Calculations on a surface Pd atom (bonded to 9 Pd, and to C of the adsorbate; 0.2 Å above the adsorbate-free surface's top heavy atom; one of 2 alike) beside reacted AlEt3 (split into C2H5Al (on Pd) and 2 × C2H5 (on Pd)) on bare Pd(111) (coverage 0.95 per nm²) with RPBE ΔSCF on r²SCAN+rVV10 geometries (remark: its lab check passed, but had no case like this; other products may be lower) yield a core-level Pd 3d5/2 binding energy (from the Fermi level, calibrated to one measured line) of 335.83 eV and a core-level Pd 3d5/2 binding-energy shift (relative to the substrate's own line) of 0.74 eV.